Bi2Te2Se, isolated sheet, parallel-stacked bilayer, Te on top of Bi; rSCAN; electron affinity 4.5 eV
BiSbSe2Te, isolated sheet, parallel-stacked bilayer, Se on top of Te; r2SCAN+D3(BJ); electron affinity 4.6 eV
boron nitride, isolated sheet, 180°-twisted bilayer with N in the hollow position; rev-vdW-DF2; ionization potential 6.0 eV
Hf2Co4SiGe (P4/mmm), 1 + 1 superlattice; DFT (PBEsol); density 11.22 g/cm³; mean distance to the nearest neighbour 2.489 Å; lattice constant a 2.824 Å; lattice constant c 12.87 Å; mean distance from Si to its 8 nearest neighbours 2.383 Å; mean distance from Ge to its 8 nearest neighbours 2.427 Å